First-principles data

With DFT (PBEsol), we obtain for a neutral vacancy on the P sublattice (V_P) in InY2P (space group R-3m, rhombohedral) (simulation box of 28 atoms) a density of states within about 0.4 eV of the Fermi level of 0.575 states/eV per atom.
With HSE06 hybrid DFT, we obtain for neutral Te on the Se site (Te_Se) in a sheet of Te2As2Se (simulation box of 60 atoms) a computed widest gap near the Fermi level of 1.171 eV and a computed gap between filled and empty levels of 1.171 eV.
Calculations on InZnRhZr(110) surface (space group F-43m, cubic) (t_film = 9.1 Å) with SG4 yield a work function of 4.04 eV.
With HSE06 hybrid DFT, we obtain for TlCO2H(001) surface (space group Pnna, orthorhombic) (t_film = 5.8 Å) a distance between the film's outermost nuclei of 4.770 Å and a shortest distance between two atoms of 1.107 Å.
With DFT-LDA, we obtain for the (101) surface of LaAgOSe (space group P4/nmm) (11.2 Å film) an electron affinity of 2.43 eV.
Calculations on MoWSiGe3 (space group Cm, monoclinic) with WC yield a computed band gap of 0.00 eV.
Calculations on Cd3Se2Te(010) surface (space group Imm2, orthorhombic) (t_film = 13.2 Å) with r2SCAN meta-GGA yield an electron affinity of 4.25 eV.
With PET-OMat-S+D3(BJ) (machine-learned potential), we obtain for the (10-10) surface of wurtzite CdSe (space group P63mc) (14.9 Å film) a surface energy of 0.41 J/m².
Calculations on Hf3TaSe8 (space group P2/m) with HSE06+D3(BJ) yield a computed band gap of 0.00 eV.
With LAK, we obtain for a neutral Te-on-S antisite (next to 2 Mo and 1 Re) in MoReS2Te2 (space group Imm2) (24-atom cell, from the pure elements) (remark: doubtful: it includes the strain energy of another functional's geometry) a formation energy of 1.57 eV.
Calculations on InSc2S(11-20) surface (space group R3m, rhombohedral) (t_film = 7.0 Å) with DFT (PBEsol) yield a surface energy of 1.20 J/m².
Calculations on a Si substitutional on Ga (Si_Ga) in GaV2Ta (space group P4/mmm, tetragonal) (on 1 of 8 sublattice sites) with r2SCAN meta-GGA yield a substitution energy of -0.59 eV.
Calculations on SnInAg6 (space group P-6m2, hexagonal) with DFT (PBEsol) (remark: doubtful) yield a density of states within about 0.4 eV of the Fermi level of 0.258 states/eV per atom.
Calculations on neutral Ti on the Cr site (Ti_Cr) (next to 3 C and 3 N) in Cr2Ti4C3N3 (space group P3m1, trigonal) (simulation box of 48 atoms) with HSE03 yield a net spin moment of the cell of 17.13 μB and a largest spin moment on one atom of 2.522 μB.
With r2SCAN+D3(BJ)-ATM, we obtain for a P substitutional on O (P_O) (2-fold site) in InSeO3F (space group P21/m, monoclinic) (on 1 of 12 sublattice sites) a net spin moment of the cell of 1 μB and a largest spin moment on one atom of 0.450 μB.
Calculations on GaFeZr4(110) surface (space group P4/mcc, tetragonal) (t_film = 9.1 Å) with r2SCAN meta-GGA yield a surface energy of 1.54 J/m².
With r2SCAN meta-GGA, we obtain for neutral Zn on the Cu site (Zn_Cu) (site 2 of 2) in Al3ZnCu4 (space group Pmma, orthorhombic) (32-atom supercell, referenced to the pure elements) a formation energy of 0.75 eV.
With optB86b-vdW, we obtain for RuCaBN (space group P4/nmm, tetragonal) a density of states within about 0.2 eV of the Fermi level of 0.515 states/eV per atom.
Calculations on MnBaP2Se8(10-10) surface (space group P-3, trigonal) (t_film = 10.5 Å) with DFT (PBEsol) yield a net magnetic moment of 0.25 μB per atom.
With HISS, we obtain for GaIr2LaGe(100) surface (space group P4/nmm, tetragonal) (t_film = 6.3 Å) a computed band gap of 0.00 eV.
With DFT (PBEsol), we obtain for a neutral O interstitial in Sr2IrGaO6 (space group C2/m) (30-atom cell) (remark: doubtful: two programs disagree under PBEsol) a density of states within about 0.4 eV of the Fermi level of 0.434 states/eV per atom, a net spin moment of the cell of 1.762 μB and a largest spin moment on one atom of 0.685 μB.
With r2SCAN+rVV10, we obtain for RuMo2TiN4 (space group P-3m1, trigonal) a density of states within about 0.4 eV of the Fermi level of 0.600 states/eV per atom.
Calculations on neutral Co on the P site (Co_P) in cobalt phosphoselenide (CoPSe) (space group P213, cubic) (48-atom supercell, referenced to the pure elements) with PET-OMat-S (machine-learned potential) yield a formation energy of 2.82 eV.
Calculations on Te substituting for Se (site 1 of 3) in a sheet of Hf2SSe3 (1 in 18) with DFT (PBEsol) yield an electron affinity of 5.10 eV.